DFT results

mBJ run on KBaHfBiO6 [F-43m], at 12 GPa finished: calculated lowest direct bandgap = 2.926 eV
PBE0 run on zinc-blende gallium monoarsenide [F-43m, #216] finished: calculated lowest direct bandgap = 1.838 eV; vs measured: band gap = 1.43 eV (zincblende)
HSE06@PBE run on CdSnO2 [I4mm, #107] finished: calculated lowest direct bandgap = 1.300 eV
HSE06@PBE run on Sn3GeO4 [Cm] finished: calculated lowest direct bandgap = 2.573 eV